Computed values

Within r2SCAN+SOC, Ag2HgSe2SnTe2 (No. 5) (remark: The undoped crystal's own electrons and holes change the coefficient by 10 μV/K or more up to 10¹⁹ per cm³ at 300 K, up to 10¹⁹ at 600 K and up to 10²⁰ at 900 K, and the second set's often at heavier doping and lower temperature too. Those values, of which some even have their sign reversed, hang on the gap, and on giving electrons and holes the same relaxation time. r2SCAN usually makes a gap too narrow. HSE06 gives these bands a gap of 0.32 eV) is found to have an intrinsic thermopower along the third most conductive direction at 300 K of -114 uV/K, an intrinsic thermopower along the third most conductive direction at 600 K of -107 uV/K and an intrinsic thermopower along the third most conductive direction at 900 K of -122 uV/K.
C6CoK2N6Na (No. 14) was studied in r2SCAN, where its ωLO,max equals 2184 cm-1.
O12Sc4Ti3 (No. 1) was studied in r2SCAN, where its Sc-projected ⟨ωph⟩ equals 275 cm-1, its Ti-projected ⟨ωph⟩ equals 297 cm-1 and its O-projected ⟨ωph⟩ equals 443 cm-1.
Within r2SCAN, potarite (PdHg) (P4/mmm) is found to have an ω_max of 160 cm-1, a ⟨ωph⟩ of 97 cm-1, a Debye temperature from the first moment of the phonon density of states of 185 K, a widest phononic band gap of 0 cm-1, a zero-point energy of 18.0 meV atom⁻¹ and a specific heat capacity at constant volume cV (T = 298 K) of 0.159 J/g·K.